Task: estimate the r²SCAN result for triclinic Ag2 Cl2 F4 Ir1 [P-1].
Answer: calculated energy gap including spin-orbit interaction 0.47 eV